Calculated properties

| compound | space group | case | method | remark | result |
|---|---|---|---|---|---|
| L12 Pt<sub>3</sub>Zn | - | - | rev-vdW-DF2 | - | closest Pt–Pt separation 2.766 Å; nearest Pt–Zn separation 2.766 Å |
| Pt | Fm-3m | in shear on (111) along [1-10], other stresses relaxed | DFT (r2SCAN) | a lower, probably false magnetic state was set aside | minimum Pt–Pt distance at maximum stress among atoms that are neighbors in the unstrained crystal 2.76 Å; length of the longest original Pt–Pt bond at the stress maximum 2.86 Å |